At the r²SCAN shifted to the HSE06 gap + spin-orbit coupling level, AuF2 in I4/mcm shows a refractive index at 589 nm (across c) of 3.37 and a refractive index at 589 nm (along c) of 4.15.

According to r²SCAN shifted to the HSE06 gap, Dy4Si3S12 in P21/c has a refractive index at 589 nm (along b) of 2.41, a refractive index at 589 nm (at 44° from a) of 2.42 and a refractive index at 589 nm (at 23° from c) of 2.45.

According to r²SCAN shifted to the HSE06 gap, CuF$_6$LiRh in C2/c, No. 15 has a refractive index at 589 nm (along b) of 1.76, a refractive index at 589 nm (at 28° from c) of 1.82 and a refractive index at 589 nm (at 29° from a) of 1.88.

At the r²SCAN+U+rVV10 shifted to the HSE06 gap level, Br$_6$CrMg$_2$ in C2/m, No. 12 shows a refractive index at 589 nm (at 24° from c) of 1.84, a refractive index at 589 nm (along b) of 1.89 and a refractive index at 589 nm (at 38° from a) of 1.90.